Computed values

When copper niobium oxide (Cu$_{3}$NbO$_{4}$) (I23) is calculated with a learned potential, on slabs that it relaxed and DFT didn't, the weighted surface energy ⟨γ⟩ from the Wulff construction (slabs optimised with an ML potential, not with DFT) is 0.47 J/m², the Wulff area fraction of the main facet family from slabs relaxed with a machine-learning potential but not with DFT is 100 %, the Wulff shape flatness (MLIP-relaxed slabs, no DFT relaxation) is 1, the Wulff shape elongation (MLIP-relaxed slabs, no DFT relaxation) is 1 and the Wulff particle sphericity Ψ (surface slabs relaxed by a machine-learning force field, not DFT) is 0.81. We ran a learned potential, on slabs that it relaxed and DFT didn't on Zn2Co4La6LiNaB4 (P4mm) and found that its weighted surface energy ⟨γ⟩ from the Wulff construction (slabs optimised with an ML potential, not with DFT) is 0.62 J/m², its Wulff area fraction of the main facet family from slabs relaxed with a machine-learning potential but not with DFT is 68 %, its Wulff shape flatness (MLIP-relaxed slabs, no DFT relaxation) is 4.18, its Wulff shape elongation (MLIP-relaxed slabs, no DFT relaxation) is 1 and its Wulff particle sphericity Ψ (surface slabs relaxed by a machine-learning force field, not DFT) is 0.67. We ran a learned potential, on slabs that it relaxed and DFT didn't on tantalum molybdenum arsenide (Ta$_{2}$MoAs) (P4/nmm) and found that its weighted surface energy ⟨γ⟩ from the Wulff construction (slabs optimised with an ML potential, not with DFT) is 1.12 J/m², its Wulff area fraction of the main facet family from slabs relaxed with a machine-learning potential but not with DFT is 67 %, its Wulff shape flatness (MLIP-relaxed slabs, no DFT relaxation) is 4.07, its Wulff shape elongation (MLIP-relaxed slabs, no DFT relaxation) is 1 and its Wulff particle sphericity Ψ (surface slabs relaxed by a machine-learning force field, not DFT) is 0.67. We ran a learned potential, on slabs that it relaxed and DFT didn't on galena (lead sulfide) and found that its weighted surface energy ⟨γ⟩ from the Wulff construction (slabs optimised with an ML potential, not with DFT) is 0.42 J/m², its Wulff area fraction of the main facet family from slabs relaxed with a machine-learning potential but not with DFT is 56 %, its Wulff shape flatness (MLIP-relaxed slabs, no DFT relaxation) is 1, its Wulff shape elongation (MLIP-relaxed slabs, no DFT relaxation) is 1 and its Wulff particle sphericity Ψ (surface slabs relaxed by a machine-learning force field, not DFT) is 0.95. When KGa2TiSbO8 (P42/m) is calculated with a learned potential, on slabs that it relaxed and DFT didn't, the weighted surface energy ⟨γ⟩ from the Wulff construction (slabs optimised with an ML potential, not with DFT) is 0.82 J/m², the Wulff area fraction of the main facet family from slabs relaxed with a machine-learning potential but not with DFT is 72 %, the Wulff shape flatness (MLIP-relaxed slabs, no DFT relaxation) is 1, the Wulff shape elongation (MLIP-relaxed slabs, no DFT relaxation) is 1.83 and the Wulff particle sphericity Ψ (surface slabs relaxed by a machine-learning force field, not DFT) is 0.83. We ran a learned potential, on slabs that it relaxed and DFT didn't on intermetallic WRu$_{2}$Zn (Fm$\bar{3}$m) (face: (1 0 0)) and found that its weighted surface energy ⟨γ⟩ from the Wulff construction (slabs optimised with an ML potential, not with DFT) is 3.28 J/m², its Wulff area fraction of the main facet family from slabs relaxed with a machine-learning potential but not with DFT is 62 %, its Wulff shape flatness (MLIP-relaxed slabs, no DFT relaxation) is 1, its Wulff shape elongation (MLIP-relaxed slabs, no DFT relaxation) is 1, its Wulff particle sphericity Ψ (surface slabs relaxed by a machine-learning force field, not DFT) is 0.96 and its A({100})/A$_{total}$ in the Wulff construction (slabs relaxed by MLIP only, not DFT) is 1 %. When Ge2 Sc3 Te1 (Pmmn) is calculated with a learned potential, on slabs that it relaxed and DFT didn't, the weighted surface energy ⟨γ⟩ from the Wulff construction (slabs optimised with an ML potential, not with DFT) is 0.58 J/m², the Wulff area fraction of the main facet family from slabs relaxed with a machine-learning potential but not with DFT is 60 %, the Wulff shape flatness (MLIP-relaxed slabs, no DFT relaxation) is 3.23, the Wulff shape elongation (MLIP-relaxed slabs, no DFT relaxation) is 1.04 and the Wulff particle sphericity Ψ (surface slabs relaxed by a machine-learning force field, not DFT) is 0.71. We ran a learned potential, on slabs that it relaxed and DFT didn't on cobalt aluminum silicide (Co$_{2}$AlSi) (Fm$\bar{3}$m) and found that its weighted surface energy ⟨γ⟩ from the Wulff construction (slabs optimised with an ML potential, not with DFT) is 1.87 J/m², its Wulff area fraction of the main facet family from slabs relaxed with a machine-learning potential but not with DFT is 100 %, its Wulff shape flatness (MLIP-relaxed slabs, no DFT relaxation) is 1, its Wulff shape elongation (MLIP-relaxed slabs, no DFT relaxation) is 1 and its Wulff particle sphericity Ψ (surface slabs relaxed by a machine-learning force field, not DFT) is 0.90. We ran a learned potential, on slabs that it relaxed and DFT didn't on sodium copper fluoride (Na$_{3}$CuF$_{6}$) (Ia$\bar{3}$) and found that its weighted surface energy ⟨γ⟩ from the Wulff construction (slabs optimised with an ML potential, not with DFT) is 0.53 J/m², its Wulff area fraction of the main facet family from slabs relaxed with a machine-learning potential but not with DFT is 61 %, its Wulff shape flatness (MLIP-relaxed slabs, no DFT relaxation) is 1, its Wulff shape elongation (MLIP-relaxed slabs, no DFT relaxation) is 1 and its Wulff particle sphericity Ψ (surface slabs relaxed by a machine-learning force field, not DFT) is 0.95. We ran a learned potential, on slabs that it relaxed and DFT didn't on La2 O10 Rb1 Ta1 Ti2 (P2$_{1}$/c) and found that its weighted surface energy ⟨γ⟩ from the Wulff construction (slabs optimised with an ML potential, not with DFT) is 0.69 J/m², its Wulff area fraction of the main facet family from slabs relaxed with a machine-learning potential but not with DFT is 57 %, its Wulff shape flatness (MLIP-relaxed slabs, no DFT relaxation) is 3.39, its Wulff shape elongation (MLIP-relaxed slabs, no DFT relaxation) is 1 and its Wulff particle sphericity Ψ (surface slabs relaxed by a machine-learning force field, not DFT) is 0.73. We ran a learned potential, on slabs that it relaxed and DFT didn't on O31 Si16 (P312) and found that its weighted surface energy ⟨γ⟩ from the Wulff construction (slabs optimised with an ML potential, not with DFT) is 0.81 J/m², its Wulff area fraction of the main facet family from slabs relaxed with a machine-learning potential but not with DFT is 66 %, its Wulff shape flatness (MLIP-relaxed slabs, no DFT relaxation) is 4.75, its Wulff shape elongation (MLIP-relaxed slabs, no DFT relaxation) is 1 and its Wulff particle sphericity Ψ (surface slabs relaxed by a machine-learning force field, not DFT) is 0.64. When CaF2 (Pnma) is calculated with a learned potential, on slabs that it relaxed and DFT didn't, the weighted surface energy ⟨γ⟩ from the Wulff construction (slabs optimised with an ML potential, not with DFT) is 0.74 J/m², the Wulff area fraction of the main facet family from slabs relaxed with a machine-learning potential but not with DFT is 25 %, the Wulff shape flatness (MLIP-relaxed slabs, no DFT relaxation) is 1.04, the Wulff shape elongation (MLIP-relaxed slabs, no DFT relaxation) is 1.09 and the Wulff particle sphericity Ψ (surface slabs relaxed by a machine-learning force field, not DFT) is 0.95.